ψ-Au3In2, +2% biaxial strain in the (0001) plane by PBEsol → electronic DOS in a window of about ±0.2 eV centered on the Fermi energy 0.299 states/eV per atom
monoclinic AuCu3Sn4 (P2/m), +0.5% biaxial strain in the (001) plane by WC → electronic DOS in a window of about ±0.2 eV centered on the Fermi energy 0.323 states/eV per atom
orthorhombic AlB3N4 (Pmm2) by PBE+D3(BJ) (remark: doubtful) → me* 0.74 mₑ
rhombohedral titanium(III) oxyfluoride (TiOF) (R-3m) by PBE → total magnetic moment per atom 0.33 μ_B/atom
trigonal potassium aluminium molybdate (KAlMo2O8) (P-3m1), -1.2% biaxial strain in the (0001) plane by HSE06@PBE → calculated Eg (direct) 5.681 eV
Al3P2As (Imm2) by PET-OMAD-S+D3(BJ) (machine-learned potential) → lowest zone-center optical phonon frequency (negative if imaginary) 97.02 cm⁻¹
rhombohedral cesium triiodogermanate (CsGeI3) (R3m) by PBEsol → calculated band-gap energy 0.37 eV [measured: band gap = 1.63 eV]
orthorhombic Ca2GdIn2P4 (Pnnm) by PBE+U → total magnetic moment per atom 0.83 μ_B/atom